DFT-PBEsol predicts that NbRu2Al [Fm-3m] (+0.5% [111] uniaxial strain) (remark: without LO-TO splitting) has a top zone-centre optical mode of 308 1/cm.
DFT-HSE06 gives MoCu4Al3 [P4/mmm] (remark: without LO-TO splitting) a top zone-centre optical mode of 351 1/cm.
DFT-r2SCAN predicts that Cu2MgSnS2Se2 [C2] (remark: without LO-TO splitting) has a top zone-centre optical mode of 349 1/cm.
r2SCAN+D3(BJ) gives POF [Pna21] (remark: without LO-TO splitting) a top zone-centre optical mode of 932 1/cm.